As4 Br16 Ga4 Hg11 (No. 12) / r2SCAN+rVV10 shifted to the HSE06 gap / long-wavelength refractive index 2.35 / optical permittivity ε_opt 5.51 / n at 589 nm 2.68 / birefringence in the long-wavelength limit 0.431 / birefringence at a wavelength of 589 nm 0.909 / direct absorption onset at α = 1 μm⁻¹ 2.26 eV
Ru4 Sc5 Sn1 (No. 123) / DFT (r2SCAN) / ρλ along the worst axis 33.9 ×10⁻¹⁶ Ω m²
Au1 I6 U1 (No. 12) / r2SCAN+rVV10 / magnetic moment 0.12 μB/atom
β-tellurium(I) iodide / r2SCAN + SOC / SOC-induced valence-band spin splitting 0.00 meV / spin-splitting coefficient α_VB 0.00 eV Å / spin splitting Δ_CB 0.00 meV / spin-splitting coefficient α_CB 0.00 eV Å
AgSn2Se4 (Fd-3m) / r2SCAN+rVV10 / volume per atom 26.3 Å³ per atom
Hf1 P1 Pd5 (No. 123) / DFT (r2SCAN) / N(E_F) including spin-orbit coupling 0.41 per eV per atom
Bi3 Cu2 O14 Sb3 (No. 166) / DFT (r2SCAN) / E_form -1.32 eV atom⁻¹
Pt1 Ti2 V1 (No. 131) / r2SCAN + SOC / anisotropy constant K -1.39 MJ/m³ / E_MCA -0.52 meV per magnetic atom